With DFT-LDA, we obtain for Ag substituting for Ru in YRuIrB2 (I-4m2) (1 in 5) a density of states within about 0.4 eV of the Fermi energy of 0.329 states/eV per atom.